According to HSE06 + one-dimensional multiphonon theory, a carbon dopant on a nitrogen site (C_N) in wurtzite aluminum nitride [P63mc] (total magnetic moment 1 μB for q = 0 and 0 μB for q = -1) (remark: this level is far from its measurements; from an extrapolated curve; other routes probably dominate; near or past the s-wave limit, so it only shows fast capture; such values missed their lab check badly, and real capture can be far faster) has a direct MPE hole capture cross section at room temperature (initial charge -1) of 1.4e-15 cm², a direct MPE hole capture cross section at 150 K (initial charge -1) of 2e-15 cm², a direct MPE hole capture cross section at 450 K (initial charge -1) of 1.6e-15 cm², a direct multiphonon rate coefficient for hole capture at room temperature into the defect with initial charge q = -1 of 1.3e-08 cm³/s and an Ea(σp) near 300 K, q = -1 before capture of 0.00 eV.